Compound	Symmetry	System	Functional	Remark	Surface energy γ [J m⁻²]
Cu2RhIrRe2S8	I-42m	(100) surface	r2SCAN	-	0.87
niobium monoarsenide (NbAs)	I41md	(105)-oriented surface	r2SCAN	-	1.99
(40-1) TaOI2Br surface	Cm	-	r²SCAN+rVV10	-	0.14
(0001) TiC8 surface	P6/mmm	-	r2SCAN	-	0.74
(111) K16LiMgV8Mn6H48 surface	Fm-3m	-	r²SCAN+rVV10	-	0.83
Mg2GeO4	Fd-3m	(210) surface	r2SCAN	-	1.92
AlO(NO3)	I-4	(110)-oriented surface	r²SCAN+rVV10	-	0.13
(010) orthorhombic barium lead oxide surface	-	-	r2SCAN	-	0.90
(111) Pt5Ge surface	C2/m	-	r2SCAN	perhaps lowered by a distortion	1.42
TiAlSi2C3N	P3m1	(0001) surface	r2SCAN	may be polar	3.44
germanium(II) telluride (GeTe)	Cmcm	(110)-oriented surface	r²SCAN+rVV10	-	0.29
(01-12) CaZr2CN2 surface	P-3m1	-	r2SCAN	-	1.24
(101) BaCuTeF surface	P4/nmm	-	r2SCAN	-	0.40
(013) Cs8CrAs14O4 surface	C2	NM calculation	r²SCAN+rVV10	-	0.22
(110) LiTlBr4 surface	I-4	-	r²SCAN+rVV10	-	0.21
MoMnFe	P4122	(210) surface	r2SCAN	-	2.50
(31-1) CdZn2TeSe2 surface	Cc	-	r²SCAN+rVV10	-	0.44
Mg3NiAlMo6N12	P312	(2-1-12) surface	r2SCAN	-	2.39
(112) SrCaNi2O4 surface	I4/mmm	-	r2SCAN	-	1.00
(111) K2VMnH6 surface	Fm-3m	-	r²SCAN+rVV10	-	1.00
(20-1) MnAl3N4 surface	Cm	-	r2SCAN	may be polar	2.28
(110) MoMnC surface	Pmn21	-	r2SCAN	-	2.32
(100) HfNb5C4 surface	C2/m	-	r2SCAN	-	2.26
Rb4MnCl6	R-3c	(02-21) surface	r²SCAN+U+rVV10	-	0.30
(103) Al2VO4 surface	P4122	-	r2SCAN	may be polar	1.95
(001) NaLaAu2As2 surface	Pnnm	-	r²SCAN+rVV10	-	0.90
FeRu3	P63/mmc	(0001) surface	r2SCAN	-	2.48
(12-32) TiMo4Mn3 surface	R-3m	-	r2SCAN	-	2.44
copper dithiocyanate (Cu(SCN)2)	P-1	(110)-oriented surface	r²SCAN+rVV10	-	0.24
Sb4B19O2N17Br5F	P1	(015) surface	r²SCAN+rVV10	-	0.17
SbAs	C2/m	(100) surface	r²SCAN+D4	-	0.21
(100) SrCa3Pb2Sn2Po6Te2 surface	Fmmm	-	r²SCAN+rVV10	-	0.51